Calculations on ZrFe4Si2 [P42/mnm] with PBEsol yield a modulus of rigidity (G) of 108 GPa and an E of 274 GPa.
With r²SCAN+rVV10, we obtain for orthorhombic antimony arsenide [Pnma] a modulus of rigidity (G) of 19 GPa and an E of 46 GPa.
With r2SCAN, we obtain for rhombohedral Fe6CdAg4Cs2F26 [R-3m] a modulus of rigidity (G) of 22 GPa and an E of 57 GPa.
Calculations on orthorhombic copper zirconate [Pnma] with r2SCAN yield a modulus of rigidity (G) of 48 GPa and an E of 132 GPa.
Calculations on trigonal NiTiTe2 (nickel titanium telluride) [P-3m1] with r²SCAN+rVV10 yield a modulus of rigidity (G) of 49 GPa and an E of 115 GPa.
Calculations on Cs2PbSn [C2/c] with r²SCAN+rVV10 yield a modulus of rigidity (G) of 5 GPa and an E of 12 GPa.
With r²SCAN+U, we obtain for tetragonal CoRuO4 (cobalt ruthenium oxide) [I4_1md] a modulus of rigidity (G) of 116 GPa and an E of 303 GPa.
With r²SCAN+U+rVV10, we obtain for tetragonal Cs3MoF8 (cesium molybdenum fluoride) [I-42m] a modulus of rigidity (G) of 11 GPa and an E of 31 GPa.
With r2SCAN, we obtain for FePdSb4 [P21212] a modulus of rigidity (G) of 52 GPa and an E of 129 GPa.
With r2SCAN, we obtain for tetragonal Ruddlesden–Popper La4310 a modulus of rigidity (G) of 94 GPa and an E of 241 GPa.
With r2SCAN, we obtain for triclinic Ir4MnMg3Ca6Na2O24 [P-1] a modulus of rigidity (G) of 81 GPa and an E of 205 GPa.
With r²SCAN+rVV10, we obtain for orthorhombic Au2HgAs2 (gold mercury arsenide) [Cmcm] a modulus of rigidity (G) of 16 GPa and an E of 43 GPa.
With r2SCAN, we obtain for trigonal intermetallic Ni4RhIn [P3m1] a modulus of rigidity (G) of 49 GPa and an E of 134 GPa.
With r²SCAN+U, we obtain for monoclinic Fe2Ti2O7 (iron titanium oxide) [Cc] a modulus of rigidity (G) of 91 GPa and an E of 238 GPa.
With r²SCAN+U+rVV10, we obtain for tetragonal iron chromite a modulus of rigidity (G) of 69 GPa and an E of 186 GPa. Experimentally, FeCr2O4 (chromite, spinel, Fd-3m) has a shear modulus of 104.9 GPa (single crystal, 298 K).
With r²SCAN+U, we obtain for rhombohedral ScMoO3 (scandium molybdenum oxide) [R-3] a modulus of rigidity (G) of 72 GPa and an E of 193 GPa.